compound & symmetry & functional & r2SCAN volume at room temperature including vibrational effects [A^3/atom] \\
\hline
BaO & F-43m & r2SCAN, at 300 K with vibrations & 26.16 \\